## HfZrPtAu (P4mm)
RPA@r2SCAN results
ΔH_mix relative to HfZrAu2 (P4mm) and HfZrPt2 (P4mm): 9.294 meV/atom